Computed values

Crystal & Case & Method & Remark & Result \\
\hline
O vacancy in the near-interface region of SiO$_{2}$ on polar-face Al$_{0.25}$Ga$_{0.75}$N & 1.1 Å into the amorphous SiO2 from interface 2, the N face, (000-1), of Al0.25Ga0.75N against SiO2, total charge 0, reaction: Si-Si + a free H atom → Si• + H-Si, or a bridge of H & r2SCAN+rVV10 & one path at one site in one model; not checked against measurements & activation energy of the forward reaction 0.40 eV; reverse barrier 1.62 eV; ΔE$_{rxn}$ -1.22 eV \\
Ge_2O≡Ge dangling bond near the Ge(001)/HfO$_{2}$ interface & 0.4 Å into the Ge from interface 2, the lower (001) face of Ge against HfO2, total charge 0, reaction: Ge-H → bare Ge + H in a nearby bond & r2SCAN & one path at one site in one model; not checked against measurements & activation energy of the forward reaction 1.68 eV; reverse barrier 0.52 eV; ΔE$_{rxn}$ 1.16 eV \\
dangling-bond center P2O≡In• near the interface between HfO$_{2}$ and an In-terminated InP(001) substrate & 0.9 Å into the InP from interface 2, the lower cation-terminated (001) face of InP against HfO2, total charge 0, reaction: In-H → bare In + H in a nearby bond & HSE06 & one path at one site in one model; the bonds that change differ from those named; not checked against measurements & activation energy of the forward reaction 1.85 eV \\
oxygen vacancy close to the Si(001)–SiO$_{2}$ interface in structural model 3 & 0.1 Å into the amorphous SiO2 from interface 1, total charge +1, reaction: Si-H-Si → Si-Si + H on a nearby anion & HSE06 & one path at one site in one model; more than one step, with one saddle converged; not checked against measurements & activation energy of the forward reaction 1.86 eV; reverse barrier 1.18 eV \\
near-interface C dangling bond backed by three Si, SiO$_{2}$ on the polar faces of 4H-SiC, model 2 & 0.8 Å into the 4H-SiC from interface 2, the C face, (000-1), of 4H-SiC against SiO2, total charge 0, reaction: C• + H2 → C-H + H & HSE06 & one path at one site in one model; the start is hardly a minimum; this method missed its lab check & activation energy of the forward reaction 0.01 eV; ΔE$_{rxn}$ -0.15 eV \\
Si_2O≡Si dangling bond near the Si(001)/HfO$_{2}$ interface & 0.6 Å into the Si from interface 2, the lower (001) face of Si against HfO2, total charge -1, reaction: Si-H → H in one of that atom's back bonds & HSE06 & one path at one site in one model; a carrier stays in the bands, so the reacting atoms have another charge; this method missed its lab check & activation energy of the forward reaction 2.10 eV; reverse barrier 0.11 eV; ΔE$_{rxn}$ 1.98 eV \\
Ge dangling bond backed by two Si and one Ge near the interface of SiO$_{2}$ on relaxed Si$_{0.75}$Ge$_{0.25}$(001) & 0.9 Å into the Si0.75Ge0.25 from interface 1, total charge 0, reaction: Ge• + HCl → Ge-Cl + H & RPBE & one path at one site in one model; the released atom ends up bonded, not free; an end point may not be fully relaxed; the climb out of an intermediate well exceeds this barrier; more than one step, with one saddle converged; the path dips below its start; not checked against measurements & activation energy of the forward reaction 0.18 eV \\
Ga3≡N• dangling bond near the SiO$_{2}$/polar GaN interfaces & 0.8 Å into the GaN from interface 2, the N face, (000-1), of GaN against SiO2, total charge 0, reaction: N-H + H′2 → N-H′ + HH′ & r2SCAN & one path at one site in one model; not checked against measurements & activation energy of the forward reaction 2.13 eV; reverse barrier 2.13 eV; ΔE$_{rxn}$ 0.00 eV \\
an O vacancy near the interface of amorphous HfO2 on monolayer WS2 & 1.6 Å into the amorphous HfO2 from interface 2, total charge +1, reaction: H in the O vacancy → the vacancy + H on a nearby anion & r2SCAN+rVV10 & one path at one site in one model; may include a change elsewhere in the stack; not checked against measurements & activation energy of the forward reaction 2.63 eV \\
normal Ga-O bond in the near-interface region of HfO$_{2}$ on GaN(0001) & 0.0 Å into the GaN from interface 1, the Ga face, (0001), of GaN against HfO2, total charge 0, reaction: among the atoms of Ga-O + H2, a step that breaks O-Hf, O-Hf, Hf-O, Hf-O, Hf-H, Hf-O, O-Hf and H-H and forms O-H, O-Hf, Hf-O, O-Hf, Hf-O, Hf-O, Hf-H and Hf-O & RPBE & one path at one site in one model; a more direct path may be much lower; may include a change elsewhere in the stack; the top is that of the reactants' approach, before the bond breaks; not checked against measurements & activation energy of the forward reaction 0.07 eV; reverse barrier 0.09 eV \\
an O vacancy near the interface of amorphous Al2O3 on ZnO(11-20) & 3.8 Å into the ZnO from interface 1, total charge 0, reaction: the O vacancy + H2 → 2 H on its cations & r2SCAN & one path at one site in one model; not checked against measurements & activation energy of the forward reaction 0.24 eV; reverse barrier 1.56 eV; ΔE$_{rxn}$ -1.31 eV \\